First-principles data

1. W3Mo3B2P2 (space group Amm2): PET-MAD-S 1.6 (machine-learned potential) polycrystalline shear modulus in the Voigt-Reuss-Hill approximation 87.24 GPa, Hill Young's modulus E_H 236.6 GPa